Computed values

Calculations on TiScO3 (Pm-3m) with PET-OMat-S (machine-learned potential) (remark: without LO-TO splitting) yield a highest zone-center phonon frequency of 664 cm⁻¹.
Calculations on orthorhombic FeCoPd (Pnma) with PET-OMat-S (machine-learned potential) (remark: without LO-TO splitting) yield a highest zone-center phonon frequency of 263 cm⁻¹.